Computed values

Task: estimate the HSE result for a neutral Sc vacancy (next to 7 Ir, 1 Pt and 6 Sc) in Sc6Ir5Pt (Cmmm) (36-atom cell, from the pure elements) (remark: doubtful: it includes the strain energy of another functional's geometry).
Answer: E<sub>f</sub> 4.29 eV

Q: What does LDA give for a neutral interstitial fluorine atom in ordered Sn<sub>0.375</sub>Si<sub>0.625</sub> (Pmm2, orthorhombic) (in the silicon-rich limit, using a cell of 32 atoms) (remark: doubtful: it includes the strain energy of another functional's geometry)?
A: The E<sub>f</sub> is -2.64 eV.

Task: estimate the optB88-vdW result for neutral ruthenium on the vanadium site in VRu<sub>4</sub>Si<sub>3</sub> (P4/mmm, tetragonal) (32-atom supercell, referenced to the pure elements) (remark: doubtful: it includes the strain energy of another functional's geometry).
Answer: E<sub>f</sub> 2.33 eV

Task: estimate the MS1 result for a neutral arsenic vacancy (site 2 of 3) in In<sub>6</sub>NAs<sub>5</sub> (Cm, monoclinic) (36-atom supercell, referenced to the pure elements) (remark: doubtful: it includes the strain energy of another functional's geometry).
Answer: E<sub>f</sub> 1.88 eV